formula & symmetry & case & theory & remark & result \\
\hline
InPd₂La & P6₃/mmc & r2SCAN-relaxed structure & r²SCAN + Boltzmann transport with a constant mean free path & this method missed its lab check & ordinary Hall effect (OHE) coefficient in a weak a-axis magnetic field at 295 K (negative for electrons) -2.89 ×10⁻¹⁰ m³/C; low-field ordinary RH (295 K, H ∥ c) -2.00 ×10⁻¹⁰ m³/C; directionally averaged low-field Hall coefficient R0 at T = 295 K -2.59 ×10⁻¹⁰ m³/C \\
isolated HfO₂(110) slab of 5 cation layers cleaved from the bulk polar orthorhombic Pmn21 phase & - & Miller indices referred to a 3.4 × 5.1 × 3.8 Å cell, NH substituted for O, 2 per 47 Å² surface cell on each side & PBEsol on r²SCAN+rVV10 geometries & not checked against measurements & γ_surf (mean of both faces, relative to the crystal and free NH3 and H2O at 0 K) 1.99 J/m^2; energy measured from bulk monoclinic (P21/c) and reservoirs of free NH₃ and H₂O at 0 K 693.5 meV per cation; total energy of the corresponding bulk phase relative to the bulk m-phase (P21/c) 115.1 meV per cation; formation energy per NH replacing one O of the pristine slab, using NH₃ and producing H₂O (negative if favorable) 0.946 eV \\
amorphous Al₂O₃ with 7.2×10¹⁴ OH/cm² & - & reaction [C6H13S]* + MoO2Cl2 → Cl* + [C6H13S]MoO2Cl at a full inhibitor layer of hexanethiol (bound by HexSH + OH* → C6H13S* + H2O; 4.5 per nm²), less one molecule per cell,, at a gas pressure of 10 Pa, in a 1.11 nm² simulation cell & transition-state theory on HSE06-D3(BJ)//r²SCAN+rVV10 & not checked against measurements; from a constrained structure, not a true saddle; one patch of a glass that a learned potential made; the products lie above the transition state; the separated products may be too high; the slab has a lower form; the top may be a constrained point on the way into the layer; with estimated vibrations & base-10 logarithm of the per-site net rate in s⁻¹ at 250 °C, assuming no competing reactions -2.0; base-10 logarithm of the per-site net rate in s⁻¹ at 400 °C, assuming no competing reactions -1.6; base-10 logarithm of the per-site net rate in s⁻¹ at 550 °C, assuming no competing reactions -1.3 \\
amorphous InGaZnO4 & - & O atom (bonded to 1 In, 1 Ga and 2 Zn; 3.90 Å from the defect) at interstitial H (charge -1; as H on metal; nearest metals Zn at 1.7 Å, Zn at 1.8 Å, Ga at 3.0 Å, Ga at 3.0 Å and Zn at 3.2 Å) & r²SCAN & not checked against measurements; a learned potential made the glass; usually not the lowest form at this charge; without the cell's charged background, about 0.2 eV higher per unit of positive charge; with the core hole its sign may differ & initial-state O 1s core-level binding energy shift relative to the O average in the defect-free film 0.33 eV; initial-state O 1s core-level binding energy shift relative to the same atom in the defect-free structure -0.22 eV \\
Y3Zn11 & Immm & r2SCAN structure, axes a < b < c & HSE06 & - & product of bulk resistivity and electron mean free path for current along a, with constant mean free path 11.7 ×10⁻¹⁶ Ω m²; resistivity–mean free path product for transport along b, constant-λ approximation 21.0 ×10⁻¹⁶ Ω m²; resistivity–mean free path product for transport along c, constant-λ approximation 18.9 ×10⁻¹⁶ Ω m²; ρλ product (constant mean free path, from the direction-averaged conductivity) 16.1 ×10⁻¹⁶ Ω m² \\
the reaction SiCl3OC(CH3)(CHC(CH3)(O))* → acac* + SiCl3* on Si-terminated CoSi2(111) & - & acac: acetylacetonate & optB88-vdW//rev-vdW-DF2 & the same calculation in rev-vdW-DF2 missed its lab check; DFT didn't follow the whole path & saddle-point energy with respect to the gaseous reactant 0.07 eV \\
Al adatom on the (111) surface of fcc Al & - & larger supercell (150 sites), unreconstructed surface & RPBE & the same calculation in r2SCAN missed its lab check & migration activation energy 0.04 eV \\
gaseous PtOBr2⁻ & - & doublet, anion of: dibromooxoplatinum & ωB97X-D3(BJ) & - & internuclear separation R(Pt–O) 1.794 Å; Pt–Br interatomic distance (central atom to ligand) 2.421 Å; Br-Pt-Br bond angle 158 deg; θ_Br-Pt-O 101 deg \\
the gas-phase dissociation SnHBr3⁺ → SnHBr2 + Br⁺ & - & - & ωB97M-V//ωB97X-D3(BJ) & not checked against measurements & reaction energy for dissociation at 0 K 4.68 eV \\
polar orthorhombic (space group No. 29) Hf₀.₅Zr₀.₅O₂ co-substituted with La (3.12% of cation sites) and Y (3.12% of cation sites) plus compensating O-site vacancies (1.56% of O sites) & - & zero pressure, one Hf₁₅Zr₁₅LaYO₆₃ SQS & GGA-PBEsol & not checked against measurements & VRH bulk modulus 202 GPa; arithmetic mean of the Voigt and Reuss shear moduli 100 GPa \\
amorphous indium gallium zinc oxide with an atomic ratio of In:Ga:Zn = 1:4:1 & - & O vacancy (charge +1; the missing O was bonded to 2 Ga and 1 Zn; nearest metals Ga at 1.8 Å, Ga at 1.9 Å, Zn at 2.2 Å, Zn at 3.6 Å and Zn at 3.7 Å) & HSE06 on r²SCAN geometries & not checked against measurements; a learned potential made the glass; this form is never the stable one in HSE06 & rms width of the whole ESR spectrum from In, Ga and H hyperfine coupling 57.6 mT; rms EPR linewidth ΔB_rms (whole pattern, In, Ga and H hyperfine structure, top-contributing nucleus left out) 23.4 mT; spin delocalization (participation ratio, fraction of the ~170-atom cell) 0.043 \\
an adlayer of ScCp on Al/Sc-terminated Al3Sc(111) & - & 2.03 nm² cell & RPBE//rev-vdW-DF2 & not checked against measurements & adlayer formation energy per adsorbate at 3.4/nm², with bulk Sc, gaseous CH₄ and gaseous H₂ as reference states 4.96 eV; adlayer formation energy per adsorbate at 3.9/nm², with bulk Sc, gaseous CH₄ and gaseous H₂ as reference states 5.23 eV; adlayer formation energy per adsorbate at 4.4/nm², with bulk Sc, gaseous CH₄ and gaseous H₂ as reference states 5.45 eV \\
vacant O site near the boundary between non-crystalline ZrO₂ and non-crystalline Al₂O₃ & - & within a-ZrO₂, 3.1 Å beyond interface 2, first shell of 2 Zr & HSE06 & one site in one model; the glass itself may hold the carrier; not converged with the cell's size; this method missed its lab check & ε(+1/0) − E_VBM, a-ZrO₂ 4.49 eV; trap depth below the conduction band of amorphous ZrO₂, +1/0 transition 0.58 eV; ε(+1/0) − E_VBM, a-Al₂O₃ 4.10 eV; trap depth below the conduction band of amorphous Al₂O₃, +1/0 transition 1.34 eV \\
α-cristobalite SiO2(101) with 4.9 single silanols per nm² & - & band of the Si-O stretch of OH bonded to Si (mixed with the bend of OH bonded to Si; motion of the slab's own bonds; 3 modes per cell) at the reacting site before the step O-H* + MoOCl4 → O-MoOCl3* + HCl, 1.6 nm² cell & r²SCAN+rVV10 & such values missed their lab check in r2SCAN+rVV10 & ω_harm (intensity-weighted mean) 913 cm^-1 \\
fluorine–bismuth neutral-atom pair in isolation & - & lowest-lying state found, measured from the free-atom dissociation limit & scalar-relativistic r²SCAN & not checked against measurements; lacks spin-orbit coupling, which matters here & energy relative to the separated atoms at R = 1.5 Å 3.363 eV; energy relative to the separated atoms at R = 1.6 Å -0.112 eV; energy relative to the separated atoms at R = 1.8 Å -3.272 eV \\
initially bare bixbyite Y2O3(111), after adsorbing 1.5 HCl per nm² & - & 1.94 nm² cell & RPBE//r²SCAN+rVV10 & - & surface-modification-induced change in vacuum level relative to the electrostatic potential at the slab center 0.23 eV \\